DFT results

r2SCAN+rVV10 predicts that monoclinic NbCrSe<sub>4</sub>S [P2<sub>1</sub>/m, no. 11] has a one-dimensional rms displacement of Cr atoms at 0 K of 0.044 Å, a one-dimensional rms displacement of Nb atoms at 0 K of 0.035 Å, a one-dimensional rms displacement of Se atoms at 0 K of 0.042 Å and a one-dimensional rms displacement of S atoms at 0 K of 0.046 Å.
r2SCAN gives tetragonal Zr<sub>5</sub>Te<sub>4</sub> [I4/m, no. 87] a one-dimensional rms displacement of Zr atoms at 0 K of 0.037 Å and a one-dimensional rms displacement of Te atoms at 0 K of 0.035 Å.
r2SCAN predicts that monoclinic CaO<sub>2</sub>H<sub>2</sub> [P2<sub>1</sub>/c, no. 14] has a one-dimensional rms displacement of Ca atoms at 0 K of 0.049 Å, a one-dimensional rms displacement of O atoms at 0 K of 0.065 Å and a one-dimensional rms displacement of H atoms at 0 K of 0.140 Å.
r2SCAN predicts that orthorhombic ZnCaOS [Cmc2<sub>1</sub>, no. 36] has a one-dimensional rms displacement of Ca atoms at 0 K of 0.050 Å, a one-dimensional rms displacement of Zn atoms at 0 K of 0.045 Å, a one-dimensional rms displacement of O atoms at 0 K of 0.057 Å and a one-dimensional rms displacement of S atoms at 0 K of 0.051 Å.
r2SCAN+rVV10 gives monoclinic LiO<sub>8</sub> [P2/m, no. 10] a one-dimensional rms displacement of Li atoms at 0 K of 0.099 Å and a one-dimensional rms displacement of O atoms at 0 K of 0.081 Å.
r2SCAN+rVV10 predicts that BaY2Se4 [Pnma] has a one-dimensional rms displacement of Ba atoms at 0 K of 0.039 Å, a one-dimensional rms displacement of Y atoms at 0 K of 0.041 Å and a one-dimensional rms displacement of Se atoms at 0 K of 0.043 Å.
r2SCAN gives Na2ZrSe3 [C2/m] a one-dimensional rms displacement of Na atoms at 0 K of 0.074 Å, a one-dimensional rms displacement of Zr atoms at 0 K of 0.043 Å and a one-dimensional rms displacement of Se atoms at 0 K of 0.044 Å.
r2SCAN gives orthorhombic Lu<sub>2</sub>SrO<sub>4</sub> [Cmcm, no. 63] a one-dimensional rms displacement of Sr atoms at 0 K of 0.039 Å, a one-dimensional rms displacement of Lu atoms at 0 K of 0.029 Å and a one-dimensional rms displacement of O atoms at 0 K of 0.055 Å.
r2SCAN+U predicts that Mn3WO6 [R-3] has a one-dimensional rms displacement of Mn atoms at 0 K of 0.044 Å, a one-dimensional rms displacement of W atoms at 0 K of 0.029 Å and a one-dimensional rms displacement of O atoms at 0 K of 0.059 Å.
r2SCAN+rVV10 gives cubic Sr<sub>3</sub>P<sub>2</sub> [Ia-3, no. 206] a one-dimensional rms displacement of Sr atoms at 0 K of 0.046 Å and a one-dimensional rms displacement of P atoms at 0 K of 0.056 Å.
r2SCAN+rVV10 gives cubic ordered Cd<sub>0.75</sub>Zn<sub>0.25</sub>Te [P-43m, no. 215] a one-dimensional rms displacement of Cd atoms at 0 K of 0.048 Å, a one-dimensional rms displacement of Zn atoms at 0 K of 0.052 Å and a one-dimensional rms displacement of Te atoms at 0 K of 0.042 Å.
r2SCAN gives mückeite (NiCuBiS<sub>3</sub>) a one-dimensional rms displacement of Bi atoms at 0 K of 0.037 Å, a one-dimensional rms displacement of Cu atoms at 0 K of 0.051 Å, a one-dimensional rms displacement of Ni atoms at 0 K of 0.044 Å and a one-dimensional rms displacement of S atoms at 0 K of 0.050 Å.